{"compound": "polar o-phase (Pca21) Hf0.5Zr0.5O2 (100) film with 6 layers of metal ions and vacuum on both sides", "system": "polar axis c, Hf and Zr in alternate planes, with 2 H2O taken up on each face per 26 Å² cell", "method": "LDA on r²SCAN+rVV10 geometries", "remark": "the same calculation in r2SCAN+rVV10 missed its lab check; the bare film is only metastable", "E_ads per H2O on the clean slab (negative if exothermic) [eV]": -1.829}